{"compound": "melt-quenched amorphous InGaZnO4 (quench rate 3 K/ps)", "system": "O atom (bonded to 1 In, 1 Ga and 1 Zn; 3.52 Å from the defect) at an O vacancy holding two H (charge +2; as one H on metal and a hydroxyl; the missing O was bonded to 3 In and 1 Zn; nearest metals In at 2.1 Å, In at 2.1 Å, In at 2.6 Å, Zn at 2.7 Å and Ga at 3.2 Å)", "method": "r2SCAN meta-GGA", "remark": "not checked against measurements; a learned potential made the glass; without the cell's charged background, about 0.2 eV higher per unit of positive charge; with the core hole its sign may differ", "initial-state O 1s binding-energy shift (relative to its element's mean in the defect-free film) [eV]": -0.04, "initial-state O 1s binding-energy shift (relative to the same atom without the defect) [eV]": 0.33}
{"compound": "amorphous SiO2 with 4.1 OH/nm²", "system": "reaction [C2H3O2]* + RuCp2 → C5H5* + [C2H3O2]Ru(C5H5) (RuCp2 = bis(cyclopentadienyl)ruthenium) at a full inhibitor layer of acetic acid (bound by AcOH + OH* → C2H3O2* + H2O; 3.4 per nm²), 1.45 nm² supercell", "method": "HSE06-D3(BJ)//r²SCAN+rVV10", "remark": "not checked against measurements; from a constrained structure, not a true saddle; one patch of a glass that a learned potential made; the slab has a lower form", "transition-state energy (relative to the separated reactants) [eV]": 3.49, "activation barrier (from the adsorbed state) [eV]": 4.19}